DFT results

RPBE//rev-vdW-DF2 run on the reaction H2* + Cl* → HCl* + H* on Rh(211) precovered with 5.6 Cl per nm², 1.07 nm² cell (remark: not checked against measurements) finished: reaction energy (each species adsorbed separately) = -0.11 eV